G0W0@ωB97X-D3(BJ)//ωB97X-D3(BJ) predicts that gaseous ReOF2 (name: difluorooxorhenium) (remark: not checked against measurements) has a binding energy of occupied level 7 (counted from the highest, with levels of like energy grouped) of 15.9 eV, a binding energy of occupied level 8 (counted from the highest, with levels of like energy grouped) of 16.0 eV, a binding energy of occupied level 9 (counted from the highest, with levels of like energy grouped) of 16.6 eV, a binding energy of occupied level 10 (counted from the highest, with levels of like energy grouped) of 16.9 eV, a binding energy of occupied level 11 (counted from the highest, with levels of like energy grouped) of 17.7 eV and a binding energy of occupied level 12 (counted from the highest, with levels of like energy grouped) of 30.2 eV.

rev-vdW-DF2 gives an ordered monolayer of the sulfonic acid C4H10O3S (R-SO3H → RSO3* + ½ H2, R = butyl) on bare TiN(100) surface (3.74 molecules/nm², 1 per cell) (remark: this kind of calculation missed its lab check) a monolayer thickness (from the uncoated surface's top atom to the molecules', not counting H) of 6.5 Å.

RPBE//rev-vdW-DF2 predicts that the reaction SiH(CH3)3* → Si(CH3)3* + H* on Pt(111) (remark: not checked against measurements) has a reaction energy (each species adsorbed separately) of -1.19 eV.

r2SCAN+rVV10 with PBEsol's Born charges and ε∞ gives the RP-type layered perovskite Ba4Hf3O10 ((001)-oriented single-domain I4/mmm film, misfit strain um = +2%, parent RP axes ordered a ≤ b, 0 K, fixed-strain boundary conditions) (remark: not checked against measurements; functionals give different space groups) a permittivity between fields of ±1 MV/cm (normal to the film) of 20.8, a polarization induced by 1 MV/cm (normal to the film) of 1.75 μC/cm² and an energy density stored at 1 MV/cm (normal to the film) of 0.88 J/cm³.

HSE06 (relaxed in HSE06) + transition-state theory with r2SCAN prefactors gives interstitial Cl in amorphous In-Ga-Zn-O with an In:Ga:Zn atomic ratio of 3:2:1 (mean of the values at the individual sites) (remark: a learned potential made the glass; not checked against measurements; a lower hop is often missed; one hop doesn't show how mobile it is) a log10 of the lowest-barrier hop's rate per second (charge -1, Cl moves to another place, at 100 °C) of -5.1, a log10 of the lowest-barrier hop's rate per second (charge -1, Cl moves to another place, at 250 °C) of 0.0 and a log10 of the lowest-barrier hop's rate per second (charge -1, Cl moves to another place, at 400 °C) of 2.8.

DFT (r2SCAN) predicts that P-4m2 InAlP2 with 6.8×10²⁰ Ge atoms/cm³ occupying 6.25% of the Al positions (ordered alloy, neutral dopants in a periodic supercell, undoped r2SCAN lattice parameters, without SOC) (remark: not checked against measurements) has a computed mean energy of the minority-spin Ge s level in the gap (above the valence band edge) of 1.87 eV, a computed bottom of the minority-spin Ge s level in the gap (above the valence band edge) of 1.72 eV, a computed top of the minority-spin Ge s level in the gap (above the valence band edge) of 1.98 eV, a filling of the minority-spin Ge s level in the gap of 2 % and a share on Ge of the minority-spin Ge s level in the gap of 27 %.

PBEsol on HSE06 geometries predicts that Rh on Ti's site in rutile TiO2 (P42/mnm) (charge +1, spin 1, about Cs symmetry, nucleus: Ti with 6 O at 1.92 to 2.04 Å, 2.99 Å from the atom with the most spin, mean of 2 alike) has a net spin on the atom (in its Voronoi cell) of -0.003 electrons.

r2SCAN+rVV10 gives the reaction Si-O + NH3 → Si-NH2 + H-O of one molecule with one Si-O bond in a-Hf2Si2O5N2 (single reactive Si–O bond (1.61 Å, chosen for low TS energy), attacked Si coordinated to 3 O and 1 N, leaving O coordinated to 1 Si and 1 Hf, making 166° with the bond) (remark: a learned potential made the glass; other bonds change too; the attacked bond doesn't fully break) a zero-point correction to the reaction energy (from the free gas and the empty glass) of 0.13 eV.

hybrid DFT (HSE06) gives a rhenium substitutional on magnesium (Re_Mg) in ordered Mg0.5Zn0.5Se (P-4m2, no. 115) (atomically ordered alloy) (remark: a further charge may be stable) a lowest stable charge of 0.00 e.

rev-vdW-DF2 predicts that the band of the Al-O stretch of OH bonded to two Al (one mode per cell) at the reacting site before the step O-HfCl3* + H2O → O-HfCl2(OH)* + HCl (earlier: HfCl4 binds at O-H and loses Cl as HCl) on hydroxylated α-Al2O3(0001) with a bridging OH density of 15.3 nm⁻² (A_cell = 1.4 nm²) has a mean length of the stretching bonds of 1.813 Å.

r2SCAN on r2SCAN+rVV10 geometries predicts that an unsupported 6-cation-layer (001) slab cleaved from ferroelectric o-Hf0.5Zr0.5O2 (Pca21) (polar c axis, alternate Hf and Zr layers, 1 × 2 in-plane cell, OH⁻/H⁺ passivation (2 of each, OH⁻ on the positive face, H⁺ on the negative face), 1 Zn-for-Hf substitution and 1 O vacancy per 53 Å² cell, dopants in the outermost cation plane at the negative face) (remark: the same calculation in r2SCAN+rVV10 missed its lab check; includes a lasting rearrangement of the host; the doped film is only metastable with the dopants in the middle; includes a rearrangement of a face with the dopants in the middle) has a segregation energy from the film's middle (negative if favorable) of -1.192 eV per Zn.

r2SCAN+rVV10 gives polar Pca2₁ Hf0.25Zr0.75O2 containing La on 6.25% of cation sites together with compensating O-site vacancies on 1.56% of O sites (fully relaxed, one Zr23Hf7La2O63 SQS, uniform switching through the tetragonal P4_2/nmc structure) a mean travel of the anions relative to the cations of 0.519 Å and an effective charge of an anion over its travel of -1.96 e.

LAK on r2SCAN geometries gives an O atom (bonded to 1 In and 3 Zn; 2.77 Å from the defect) at an O vacancy with one H 2.1 Å away (charge -1; as H on metal; the missing O was bonded to 1 In and 3 Zn; the metals nearest to the vacant site are Zn at 1.6 Å, Zn at 1.9 Å, In at 2.0 Å, Zn at 2.7 Å and Zn at 3.3 Å) in a-InGaZnO (In:Ga:Zn = 3:1:1) (remark: such values missed their lab check; a learned potential made the glass; it may ionize in a larger cell; metals trap two of the electrons, and in HSE06 such forms are almost never as stable as charge +1) a quadrupole coupling C_Q of ¹⁷O of 2.55 MHz.

r2SCAN on HSE06 geometries gives Si on C's site next to interstitial O in 4H-SiC (P63mc) (4H polytype, charge -1, spin 1/2, on the hexagonal site of C, about Cs symmetry, nucleus: O with 4 Si at 1.82 to 1.90 Å, part of the defect, 1.82 Å from the atom with the most spin) (remark: this charge is never the stable one; in a test radical the isotropic part was over 25% off the all-electron value) an isotropic ¹⁷O hyperfine coupling a of -91.1 MHz and an axial ¹⁷O hyperfine coupling b (A∥ = a + 2b) of -24.7 MHz.

DFT (r2SCAN) predicts that PtAl2 (Fm-3m, no. 225) (fluorite phase, compressive loading parallel to [111], uniaxial stress condition) has a volume change (at 0.8% compressive strain) of -0.3 %, a volume change (at 2% compressive strain) of -0.6 %, a volume change (at 4% compressive strain) of -1.3 % and a volume change (at 6% compressive strain) of -2.1 %.

LAK on r2SCAN geometries predicts that a Zn atom (neighbours O at 1.88, 2.03, 2.03 and 2.15 Å; nearest metal Ga at 2.82 Å; 2.36 Å from the defect) at an O vacancy (charge +2; the missing O was bonded to 1 Ga and 2 Zn; nearest metals Ga at 2.2 Å, Zn at 2.4 Å, Zn at 2.6 Å, Ga at 3.2 Å and Ga at 3.5 Å) in a-InGaZnO (In:Ga:Zn = 1:4:1) (remark: such values missed their lab check; a learned potential made the glass; includes a lasting rearrangement of the glass) has a quadrupole coupling C_Q of ⁶⁷Zn of 51.4 MHz and a field-gradient asymmetry η of 0.38.